Simulation summary

ordered Cd0.1Hg0.1Zn0.8S0.2Te0.8 (Cm, No. 8)
functional: PBEsol
ΔE_mix vs. R3m HgZn4STe4 and R3m CdZn4STe4: 0.115 meV/atom